Computed values

Formula	Space group	Case	Functional	Remark	Result
the reaction AlCpI* → Al(Cp)* + I* on Al/Rh-terminated RhAl(110)	-	-	harmonic transition-state theory on r²SCAN+rVV10//rev-vdW-DF2	the same calculation in rev-vdW-DF2 missed its lab check on barriers; an adsorbate's ring lies on the surface, and has nearly left its metal; the barrier may be far too high, as the path may not begin at the reactant's lowest pose	log₁₀ of the forward rate constant kf (s⁻¹) at 200 °C 7.0; log₁₀ of the forward rate constant kf (s⁻¹) at 300 °C 8.3; log₁₀ of the forward rate constant kf (s⁻¹) at 400 °C 9.1
one Ti atom replacing one Al atom 5.7 Å under the Al-terminated (100) face of NiAl	-	-	rev-vdW-DF2	this method missed its lab check on pure metals; the clean slab may be magnetic	substitution energy E_sub (Ti on the Al site, elemental solid reference states) 0.50 eV
hydrolysis of the Si–Ge bond in the SiGe cluster model Si(GeH₃)(OH)₂-GeH₃ by H2O in aqueous solution	-	3 further explicit waters, in pure water, associative path	ωB97M-V/SMD//B3LYP-D4	this method missed its lab check; the change with temperature is unreliable; ωB97M-V's barriers for Ge and SiGe are far above those from measured etch rates	Gibbs energy of activation at 80 °C taken as the largest increase from the reactants or any preceding minimum 78.7 kJ mol⁻¹; log10 of the per-bond transition state theory rate in s⁻¹ at 80 °C in pure H2O 1.2; Gibbs energy of activation at 160 °C taken as the largest increase from the reactants or any preceding minimum 92.0 kJ mol⁻¹; log10 of the per-bond transition state theory rate in s⁻¹ at 160 °C in pure H2O 1.9
Al(CH₃CH(CH₂)CH₃)(Cp)(ads) → Al(CH₃CH(CH₂)CH₃)(ads) + Cp(ads) on Ni₂Al₃(10-11) (Al termination)	-	-	harmonic transition-state theory on optB88-vdW//rev-vdW-DF2	the same calculation in rev-vdW-DF2 missed its lab check on barriers; no saddle, as the path falls straight to the products	log₁₀ of the forward rate constant kf (s⁻¹) at 200 °C 11.3; log₁₀ of the forward rate constant kf (s⁻¹) at 300 °C 11.7; log₁₀ of the forward rate constant kf (s⁻¹) at 400 °C 12.0; log10 of the reverse reaction rate per site in s⁻¹ at unit coverages and 300 °C 3.4
reaction Cu(hfac)(vtms)(g) + 5/2 H2(g) + 4 O2(g) → Cu(s) + vtms(g) + 5 CO2(g) + 6 HF(g)	-	hfac: hexafluoroacetylacetonate, vtms: vinyltrimethylsilane, SiC5H12	CCSD(T) with measured sublimation enthalpies	-	ΔH_rxn(298 K) -20.32 eV
tungsten (W)	Pm-3n, cubic	A15 structure, in shear on (001) along [110], other stresses relaxed	PBEsol	not checked against measurements; in r2SCAN an instability sets in before the peak	γ_eng at τ_peak 42 %
initially bare CoSi2(111), ending in a Si-Co-Si trilayer, after adsorbing 3.6 Br per nm²	-	1.10 nm² cell	r²SCAN+rVV10	-	mean net atomic charge (Bader) before modification, surface Co that gains 1 added Br neighbors -1.02 e; mean QTAIM (Bader) atomic charge of surface Co in the modified surface, 1 added Br attached -0.82 e; pre-modification average Co–Si back-bond distance (bonds that remain unbroken) at surface Co sites that bind 1 added Br 2.287 Å; final mean length of surviving Co–Si back bonds at surface Co coordinated by 1 added Br 2.317 Å
HfZrO4	Pc	Al on Zr's site next to Y on Hf's site, polar orthorhombic phase, Hf and Zr in alternate (001) planes, charge -1, spin 1/2, about C1 symmetry, nucleus: Zr with 7 O at 2.03 to 2.31 Å, 4.67 Å from the atom with the most spin	DD-PBE0 on HSE06 geometries	this charge is never the stable one	⁹¹Zr quadrupole coupling constant CQ 24.4 MHz; Voronoi spin population of the atom 0.001 electrons
penetration of atomic fluorine into the scandium-terminated (010) surface of ScSi	-	axes c < a < b, the most weakly bound atom of an adsorbed layer of 5.2 F atoms/nm² (3 per cell), with the others left on the surface, from its most stable site on the surface to that up to 2.15 Å deep	RPBE on rescaled rev-vdW-DF2 geometries	not checked against measurements; a lower route may have been missed; the saddle leads to a state with another adatom moved	overall activation barrier Ea (not ZPE-corrected) 3.21 eV
zincblende gallium arsenide	-	interstitial manganese (Mnᵢ) diffusion, path: the lowest for long-range travel, charge +1	PBEsol	a rival form or path lies close; the same calculation in r2SCAN missed its lab check	lowest principal component of the activation elastic dipole tensor, transition state minus the orientation average of the ground state (positive if the crystal expands) -0.6 eV; middle eigenvalue of ΔP = P_saddle − ⟨P_ground state⟩, with ⟨ ⟩ the average over orientations (positive for lattice expansion) 2.0 eV; highest principal value of the activation elastic dipole tensor (saddle point minus orientation-averaged ground state, positive for expansion) 2.3 eV
rhombohedral perovskite lanthanum aluminate	-	N_{O}-v_{La} complex, charge +1, C1 symmetry, local vibrational mode: the 2nd highest of 2 found about its light atoms, an asymmetric O-N-O stretch	r2SCAN	its lab check passed, but had no case like this	harmonic wavenumber shift Δν for ¹⁵N-for-¹⁴N substitution at the defect's nitrogen atom -13.6 cm^-1
a-In-Ga-Zn-O (In:Ga:Zn = 5:1:3) containing an H_i defect	-	168-atom sample no. 1	HISS + transition-state theory with r²SCAN prefactors	a learned potential made the glass; the activation energy is too high, to judge by measurements	effective activation energy of defect diffusion, charge state +1, 100 to 400 °C 1.18 eV; log10 of the frequency factor D0 for diffusion in cm²/s, charge +1, 100–400 °C -1.6
C	Fd-3m	Be on C's site next to interstitial H, in its lowest form at each charge	r2SCAN	-	P_min (q = -1, EF at VBM), lowest principal value of the elastic dipole tensor Pij (P > 0 for expansion) 11.4 eV; middle eigenvalue of the elastic dipole tensor, charge state -1, EF at the valence band maximum (positive for lattice expansion) 18.2 eV; maximum principal elastic dipole, charge -1, EF − E_VBM = 0 (positive for expansion) 20.5 eV
MoF₅* dissociation to MoF₄* + F* on NH/Mo(110) with 10.7 NH species/nm²	-	1.12 nm² cell	RPBE//rev-vdW-DF2	the layer rearranges into a higher form than its reference, and a lower one may exist; an adsorbed state may be short-lived; it may split as it lands; the barrier may be too high, as the path starts above the reactants' lowest state; the saddle has no imaginary mode on a rigid slab	activation energy from the adsorbed reactant 0.57 eV
the reaction Ir(acac)(CO)2* → Ir(acac)(CO)* + CO* on Ir(211) precovered with 1.6 acac per nm²	-	1.82 nm² cell, acac: acetylacetonate	harmonic transition-state theory on optB88-vdW//rev-vdW-DF2	the same calculation in rev-vdW-DF2 missed its lab check on clean surfaces' barriers; the layer rearranges into a higher form than its reference, and a lower one may exist; the layer has a lower arrangement that the search missed; the search may have missed a lower arrangement of the layer; may be too fast, as any rise to the separated fragments isn't counted	log₁₀ of the forward rate constant kf (s⁻¹) at 200 °C 12.9; log₁₀ of the forward rate constant kf (s⁻¹) at 300 °C 12.9; log₁₀ of the forward rate constant kf (s⁻¹) at 400 °C 12.9
Si₅₂N₅₆H₁₆ supercell representing Si-rich amorphous SiN:H with 13 at% H	-	one He atom, at one cell's bottleneck, in a ring of 6 Si and 6 N atoms, centred 1.89 Å from the nearest atom of the undisturbed glass, closest contact He to N 2.14 Å	r²SCAN+rVV10	the glass is a bond-switching model	jump distance 6.2 Å; largest shift in position of a glass atom from before to after the hop 0.3 Å; diffusion barrier of that individual hop from its less stable site, with coarser settings 0.97 eV; ETS − E(deeper site) for that single hop at coarser settings 1.22 eV
amorphous ternary oxide containing gallium and zinc in a mole ratio of 1 to 2	-	O atom (neighbours Ga at 1.79 Å (which has 4 O), Zn at 1.93 Å (4 O), Zn at 1.97 Å (4 O)), defect-free, quenched sample 3, 1 eV broadening, energy scale calibrated to ZnO's measured peak	r²SCAN with half a core hole	not checked against measurements; a learned potential made the glass	O K-edge peak absorption cross section (single peak) 1.27 Mb
4H-silicon carbide	-	F_{C}-Sc_{Si} complex, 4H polytype, charge -1, spin 1/2, on the hexagonal site of Si and the quasi-cubic site of C, about Cs symmetry, nucleus: Si with 4 C at 1.84 to 1.89 Å, 5.16 Å from the atom with the most spin, mean of 2 alike	r²SCAN on HSE06 geometries	the isotropic part lacks core polarization	²⁹Si isotropic hf coupling (Axx + Ayy + Azz)/3 -9.81 MHz; anisotropic part b of the silicon-29 hyperfine interaction (where A∥ = a + 2b) -1.07 MHz
amorphous Ga-Zn oxide (Ga:Zn = 2:1)	-	O atom (bonded to 3 Ga; 3.01 Å from the defect) at an O vacancy (charge 0; the missing O was bonded to 2 Ga and 1 Zn; nearest metals Ga at 1.5 Å, Ga at 1.6 Å, Zn at 1.6 Å, Zn at 3.7 Å and Ga at 3.8 Å)	LAK on r²SCAN geometries	such values missed their lab check; a learned potential made the glass	¹⁷O C_Q 4.18 MHz
reaction Cu(hfac)(vtms)(g) + 2 Al(CH3CH(CH2)CH3)3(g) → CuAl2(s) + vtms(g) + 3/5 CF2CCHCCF(g) + 11/10 CH3CH(CH3)CH3(g) + 49/10 CH3C(CH2)CH3(g) + 2 CO(g) + 21/5 HF(g)	-	hfac: hexafluoroacetylacetonate, vtms: vinyltrimethylsilane, SiC5H12	optB88-vdW//rev-vdW-DF2	this method missed its lab check, putting depositions too far uphill	electronic reaction energy ΔEr 5.73 eV; reaction free energy ΔG(T = 200 °C, pi = 1 bar for each gas) -3.21 eV; reaction free energy ΔG(T = 300 °C, pi = 1 bar for each gas) -4.92 eV; reaction free energy ΔG(T = 400 °C, pi = 1 bar for each gas) -6.63 eV
hydroxylated hexagonal La2O3(0001), with 10.0 OH per nm²	-	C atom (in C4H10Al; bonded to 2 H, C and Al; one of 2 alike) of the adsorbed product of the step O-H* + AlEt3 → O-AlEt2* + C2H6, coverage 0.83 per nm²	HSE06 ΔSCF on r²SCAN+rVV10 geometries	its lab check passed, but had no case like this; one of several forms of this termination; the surface is metastable, as it has a lower form; the product may have lower forms; a little less sure, as it converged slowly	C 1s binding energy (referenced to the vacuum level of the adsorbate-free surface, calibrated to one measured line) 287.46 eV
α-quartz silica	P3₂21, trigonal	Mg_{Si}-Liᵢ complex, charge -1	r2SCAN	such values missed their lab check	average change in oxygen 1s binding energy from its perfect-crystal value for 2 atoms 1.4 Å from the defect center (initial-state approximation) -2.50 eV; average change in silicon 2p binding energy from its perfect-crystal value for 2 atoms 2.8 Å from the defect center (initial-state approximation) -1.50 eV; average change in oxygen 1s binding energy from its perfect-crystal value for 2 atoms 2.8 Å from the defect center (initial-state approximation) -3.16 eV; average change in oxygen 1s binding energy from its perfect-crystal value for 2 atoms 3.2 Å from the defect center (initial-state approximation) 0.06 eV; average change in oxygen 1s binding energy from its perfect-crystal value for 2 atoms 3.7 Å from the defect center (initial-state approximation) -0.89 eV; average change in silicon 2p binding energy from its perfect-crystal value for 2 atoms 3.7 Å from the defect center (initial-state approximation) -1.85 eV
N dangling bond bonded to two Si and one Ga, close to the interface of Si₃N₄ on polar Al₀.₂₅Ga₀.₇₅N faces	-	1.4 Å into the amorphous Si3N4 from interface 1, the metal face, (0001), of Al0.25Ga0.75N against Si3N4, total charge 0, reaction: N-H → bare N + H on a nearby anion	r2SCAN	one path at one site in one model; a route with other bond changes is lower; only H's modes are counted; not checked against measurements	ZPE(TS) − ZPE(initial state), H isotope -0.156 eV; ΔZPE of the forward barrier for D -0.110 eV; zero-point vibrational energy correction to the reverse activation barrier, ordinary hydrogen (¹H) -0.144 eV; ΔE_ZPE,rev (D) -0.102 eV; ΔE_ZPE (reaction, H) -0.012 eV; change in reaction energy due to zero-point energy, deuterated -0.008 eV
amorphous In-Ga-Zn oxide (In:Ga:Zn = 5:1:6)	-	O atom (neighbours Ga at 1.85 Å (which has 4 O), Zn at 2.10 Å (4 O), Zn at 2.11 Å (4 O), In at 2.48 Å (6 O); 1.64 Å from the defect) at an O vacancy (charge +2; the missing O was bonded to 1 In, 1 Ga and 2 Zn; nearest metals Zn at 1.9 Å, Zn at 2.2 Å, Ga at 2.4 Å, In at 2.6 Å and Zn at 3.1 Å)	LAK ΔSCF on r²SCAN geometries	not checked against measurements; a learned potential made the glass; without the cell's charged background, about 0.2 eV higher per unit of positive charge	O 1s core-level binding energy shift relative to the O average in the defect-free film 0.68 eV
gaseous Ge(allyl)Me3	-	name: (allyl)trimethylgermane	G0W0@ωB97X-D3(BJ)//ωB97X-D3(BJ)	-	electron binding energy of occupied level 7, numbered downward from the highest with degenerate levels taken together 14.3 eV; electron binding energy of occupied level 8, numbered downward from the highest with degenerate levels taken together 14.6 eV; electron binding energy of occupied level 9, numbered downward from the highest with degenerate levels taken together 15.8 eV; electron binding energy of occupied level 10, numbered downward from the highest with degenerate levels taken together 16.1 eV; electron binding energy of occupied level 11, numbered downward from the highest with degenerate levels taken together 18.4 eV
elementary step AlH(CH₃)₂* → Al(CH₃)₂* + H* on IrAl(110) (Al/Ir termination, Ir precoverage 15.6 nm⁻²)	-	1.02 nm² cell	rev-vdW-DF2	this method missed its lab check on clean surfaces' barriers; a bond is so stretched that an adsorbate may be little more than its pieces; a pose with a barely broken bond is lower; an adsorbed state may be short-lived; it may split as it lands	activation energy from the adsorbed reactant 0.42 eV
gaseous As(NH2)	-	name: amidoarsenic	binary-encounter-Bethe (BEB) theory on G0W0 levels//ωB97X-D3(BJ)	this method missed its lab check; a ground state's spin is unsure	maximum of the total ionization cross section σ_ion(E) for electron collisions 7.21 Å²
bare Si0.5Ge0.5(100), with buckled dimers (p(2×2))	-	O atom (in O3Ru; bonded to Ru, and to Si of the surface) of reacted RuO4 (split into ORu (on Ge and Si), 2 × O (on Ge and Si) and O (on Si)), coverage 0.82 per nm²	r²SCAN+rVV10	one random arrangement of the alloy; other products may be lower	bonded O–Ru distance 2.01 Å; r(O_ads–Si_surf) 1.62 Å; vertical offset Δz from the highest non-H atom of the pre-adsorption surface 0.3 Å
IGZO (InGaZnO₄)	P2/m, monoclinic	Li_{Zn}-Zn_{Ga} complex, Ga and Zn ordered in rows, charge -1, spin 1/2, about C1 symmetry	PBEsol on HSE06 geometries	-	integrated spin density summed over all Ga sites 0.00 electrons; integrated spin density summed over all In sites 0.00 electrons; integrated spin density summed over all Li sites 0.00 electrons; integrated spin density summed over all O sites 0.97 electrons; integrated spin density summed over all Zn sites 0.04 electrons
elementary step HCHO* → HCO* + H* on Cl-covered Ru(0001) with 5.9 preadsorbed Cl atoms per nm²	-	1.02 nm² cell	harmonic transition-state theory on r²SCAN+rVV10//rev-vdW-DF2	the same calculation in rev-vdW-DF2 missed its lab check on clean surfaces' barriers	log₁₀ of the forward rate constant kf (s⁻¹) at 200 °C 13.0; log₁₀ of the forward rate constant kf (s⁻¹) at 300 °C 13.1; log₁₀ of the forward rate constant kf (s⁻¹) at 400 °C 13.1; log10 of the reverse reaction rate per site in s⁻¹ at unit coverages and 300 °C 6.2
t-phase (P42/nmc) HfO₂(100) capacitor with shorted top and bottom Rh(110) electrodes	-	8 cation planes thick, clamped to the polar phase's lattice, pseudocubic indices, fourfold axis in the plane along the polar phase's long axis, fcc Rh strained to fit the film, abrupt single-domain model	LDA on r²SCAN+rVV10 geometries	the same calculation in HSE06 missed its lab check	electron barrier height averaged over both interfaces 1.85 eV; ΦBp (mean of top and bottom interfaces) 2.64 eV
V_O with added S near the a-HfO₂/a-SiO₂ interface	-	0.3 Å into the amorphous HfO2 from interface 1	HSE06	one site in one model; a lower structure may be missing; not checked against measurements	energy of the passivation reaction exchanging atoms with orthorhombic S₈ (negative if exothermic), Fermi energy at mid-gap of amorphous HfO₂ -1.10 eV; ΔE for passivation by H₂S with H₂ released, negative if exothermic, EF at mid-gap of a-HfO₂ -0.68 eV